DFT results

PET-OMat-S (machine-learned potential) predicts that V<sub>2</sub>GaC (R-3m, no. 166) has a volume of 12 Å³ per atom.
optB88-vdW gives Au<sub>3</sub>NbSe<sub>2</sub>Te<sub>2</sub> (Cmm2, no. 35) (using the Ag<sub>3</sub>NbSe<sub>2</sub>Te<sub>2</sub> cell parameters) a calculated smallest direct gap of 1.099 eV.
DFT (r2SCAN) gives In2Al2AsP3 (P-4m2) (remark: without LO-TO splitting) a top optical phonon of 422 cm⁻¹.
SCAN+rVV10 gives Cs<sub>2</sub>TlCl<sub>3</sub> (Immm, no. 71) (biaxially strained by -0.75% in the (001) plane) an energy relative to the unstrained cell of 0.501 meV/atom and a mean in-plane stress, positive in tension of -0.226 GPa.